DFT results

formula	symmetry	method	maximum local spin moment [μB]
ZnIrF6	R-3	r2SCAN	0.602